| Crystal | Space group | Case | Functional | Result |
|---|---|---|---|---|
| magnesium oxide | - | (110)-oriented film, t ≈ 7 Å, outermost Mg atoms replaced with Zn | LDA | ionization potential 5.75 eV |
| B2 Ga4 P5 Sb1 | P3m1 | neutral V_Ga (site 1 of 4), simulation box of 36 atoms | r²SCAN+D3(BJ)-ATM | N(E) within ~0.4 eV of EF 0.154 states/eV per atom |
| RuCoSi4 | C2/m | (110) surface, 10.7 Å film | r2SCAN | N(E) within ~0.2 eV of EF 0.365 states/eV per atom |
| Hf3 Se8 Zr1 | C2/m | 2D sheet, thickness 1 layer | r²SCAN+D3(BJ) | ionization potential 5.92 eV |